Calculated properties

formula  space group  case  functional  lowest q = 0 optical phonon frequency ν_opt (minus sign if imaginary) [cm-1]
Ga3Al3B2Sb8  R3m, rhombohedral  -  r2SCAN meta-GGA  26.38
VCrIr3Mn3  P-6m2, hexagonal  -  MACE-MPA-0 (machine-learned potential)  90.40
HgTe  F-43m, cubic  (001) plane strained biaxially by -1.2%  SOGGA  113.4
Ba2AgAu4Bi3  P-4m2, tetragonal  -  r2SCAN meta-GGA  -31.63